DFT results

The (110) surface of GdCdIn2 (Cmcm) was studied in r2SCAN (remark: on (110), next to Cd and Gd), where its H₂ dissociation barrier relative to the adsorbed molecule at the r2SCAN level equals 0.66 eV, its H₂ dissociation barrier starting from the gas-phase molecule at the r2SCAN level equals 0.606 eV and its r2SCAN transition-state energy for H₂ dissociation equals 0.61 eV. Within RPBE, the (010) surface of VPd5 (Cmmm) is found to have an adsorption energy of atomic hydrogen at the GGA-RPBE level of -0.25 eV, a DFT-RPBE OH adsorption energy of 0.74 eV and a RPBE ΔΔE_ads (H − OH) of -0.99 eV.